Computed values

a-InGaZnO (In:Ga:Zn = 2:1:2), Zn atom (bonded to 5 O; 3.52 Å from the defect) at interstitial H (charge +1; as a hydroxyl; nearest metals Zn at 2.4 Å, In at 2.5 Å, Ga at 2.5 Å, Ga at 2.5 Å and Zn at 2.6 Å) | r2SCAN meta-GGA (remark: not checked against measurements; a learned potential made the glass; without the cell's charged background, about 0.2 eV higher per unit of positive charge; with the core hole its sign may differ) | initial-state zinc 1s core-electron binding energy minus its mean value in the film without defects: 0.30 eV | initial-state Zn 1s core-level binding energy shift relative to the same atom in the defect-free structure: -0.01 eV
a-InGaZnO (In:Ga:Zn = 1:3:2), Zn atom (neighbours O at 1.88, 2.02 and 2.27 Å; H at 1.57 Å; nearest metal Zn at 3.11 Å; 1.57 Å from the defect) at an O vacancy holding two H (charge 0; as two H on metals; the missing O was bonded to 1 Ga and 3 Zn; nearest metals Ga at 1.8 Å, Zn at 2.0 Å, Zn at 2.2 Å, Zn at 2.2 Å and Ga at 3.0 Å) | r2SCAN meta-GGA (remark: not checked against measurements; a learned potential made the glass; with the core hole its sign may differ) | initial-state zinc 1s core-electron binding energy minus its mean value in the film without defects: 0.70 eV | initial-state Zn 1s core-level binding energy shift relative to the same atom in the defect-free structure: 1.22 eV
amorphous phase of InGaZnO4 (3 K/ps quench), Zn atom (bonded to 4 O; 3.08 Å from the defect) at an O vacancy holding one H (charge +1; as H on metal; the missing O was bonded to 1 Ga and 3 Zn; nearest metals Ga at 1.8 Å, Zn at 1.9 Å, Zn at 2.9 Å, Zn at 3.1 Å and Ga at 3.3 Å) | r2SCAN meta-GGA (remark: not checked against measurements; a learned potential made the glass; includes a lasting rearrangement of the glass; without the cell's charged background, about 0.2 eV higher per unit of positive charge; with the core hole its sign may differ) | initial-state zinc 1s core-electron binding energy minus its mean value in the film without defects: 0.27 eV | initial-state Zn 1s core-level binding energy shift relative to the same atom in the defect-free structure: 0.19 eV
a-InGaZnO (In:Ga:Zn = 1:3:6), Zn atom (bonded to 3 O; 2.47 Å from the defect) at interstitial H (charge +1; as a hydroxyl; nearest metals Zn at 2.4 Å, Zn at 2.5 Å, Zn at 2.5 Å, Zn at 2.6 Å and Ga at 2.8 Å) | r2SCAN meta-GGA (remark: not checked against measurements; a learned potential made the glass; without the cell's charged background, about 0.2 eV higher per unit of positive charge; with the core hole its sign may differ) | initial-state zinc 1s core-electron binding energy minus its mean value in the film without defects: 0.78 eV | initial-state Zn 1s core-level binding energy shift relative to the same atom in the defect-free structure: 0.30 eV